Calculated properties

Q: What does GGA-PBEsol give for the (10-10) face of Y₂RuFe₃ (P6₃/mmc, #194) (t_film = 4.4 Å)?
A: The work function is 2.92 eV.

Task: estimate the r²SCAN result for the (100) face of ZrNbGa (I4/mmm, #139) (t_film = 3.8 Å).
Answer: work function 3.73 eV

Task: estimate the OFR2 result for the (110) face of Pt₂Ni₃B₂ (C2/m, #12) (t_film = 8.4 Å).
Answer: work function 5.23 eV

Q: What does HSE give for the (111) face of L12 Cu₃Zn (t_film = 8.4 Å)?
A: The work function is 4.75 eV.

Task: estimate the HSE result for the (100) face of LaYBC₂ (I4mm, #107) (t_film = 5.6 Å) (remark: doubtful: the cell's symmetry or starting geometry may have kept it from a lower structure).
Answer: work function 3.81 eV

Q: What does GGA-PBEsol give for the (100) face of Fe₄Co₃Pd (I4/mmm, #139) (t_film = 9.6 Å)?
A: The work function is 4.82 eV.

Q: What does HSE give for a sheet of HfCrS2Te2 (P2/m) (1 layer) (remark: doubtful: this k-mesh is coarse for a metal)?
A: The work function is 5.74 eV.

Q: What does GGA-PBEsol give for the (100) face of NiAl₂ (I4/mmm, #139) (t_film = 8.0 Å)?
A: The work function is 4.65 eV.